DFT results

| compound | system | method | remark | result |
|---|---|---|---|---|
| gallium vacancy in the vicinity of the interface between a pseudomorphic In0.5Ga0.5As layer and InP(001) | interface 1, 2.3 Å into In0.5Ga0.5As, 4×As coordination | r²SCAN | one site in one model; one charge is only metastable; the same calculation in HSE06 missed its lab check | -2/-3 trap level above the In0.5Ga0.5As valence band edge 0.42 eV |
| a regular As-As bond with added O near the interface of Al2O3 on As-terminated In0.5Ga0.5As(001) | 1.2 Å into the In0.5Ga0.5As from interface 1, the upper As-terminated (001) face of In0.5Ga0.5As against Al2O3 | r²SCAN | one site in one model; one charge is only metastable; the same calculation in HSE06 missed its lab check | +2/+1 trap level above the In0.5Ga0.5As valence band edge -0.48 eV |